## a-InGaZnO4 obtained at a quenching rate of 270 K ps⁻¹, In atom (bonded to 6 O; 2.54 Å from the defect) at interstitial H (charge -1; as a hydroxyl; nearest metals Zn at 2.5 Å, In at 2.5 Å, In at 2.7 Å, Zn at 2.7 Å and Zn at 2.8 Å)
r²SCAN results
remark: such values missed their lab check, which had only other elements; a learned potential made the glass; the structure isn't a minimum in HSE06; it may ionize in a larger cell; metals trap two of the electrons, and in HSE06 such forms are almost never as stable as charge +1; includes a lasting rearrangement of the glass
quadrupole coupling constant C_Q of ¹¹⁵In: -113 MHz
quadrupolar asymmetry parameter η_Q: 0.47